Computed values

We ran hybrid DFT (HSE06) on monoclinic Cd₈Zn₂SeS₇Te₂ in C2, No. 5 (remark: doubtful: it includes the strain energy of another functional's geometry) and found that its excess enthalpy over a mechanical mixture of Imm2 Cd₄ZnS₄Te and Imm2 Cd₄ZnSe₄Te is 0.959 meV atom⁻¹.